DFT results

| Compound | Case | Theory | Remark | Average energy of the lowest Zr d-like level in the conduction band referenced to the VBM [eV] | low-energy edge of the lowest zirconium d level in the conduction band above the valence-band edge [eV] | top of the lowest Zr d level in the conduction band above the valence band edge [eV] | Percent occupancy of the lowest Zr d resonant level in the conduction band [%] | Localization on Zr of the lowest Zr d level in the CB [%] |
|---|---|---|---|---|---|---|---|---|
| bulk GaN (P63mc) in which zirconium occupies 2.78% of the gallium positions (impurity density 1.2×10²¹ cm⁻³) | neutral dopants in a periodic supercell, undoped r2SCAN lattice parameters, without SOC | TASK on r2SCAN geometries | not checked against measurements | 4.62 | 4.51 | 4.72 | 0.0 | 70 |